Simulation summary

Task: estimate the HSE06 on r2SCAN geometries result for an In atom (bonded to 5 O; 3.49 Å from the defect) at an O vacancy holding one H (charge -1; as H on metal; the missing O was bonded to 2 In and 1 Ga; nearest metals Ga at 1.7 Å, In at 2.6 Å, Ga at 3.2 Å, Zn at 3.3 Å and In at 3.5 Å) in amorphous InGaZnO4 of low density (4.75 g/cm³) (remark: such values missed their lab check, which had only other elements; a learned potential made the glass; it may ionize in a larger cell; metals trap two of the electrons, and in HSE06 such forms are almost never as stable as charge +1).
Answer: indium-115 quadrupolar coupling C_Q -156 MHz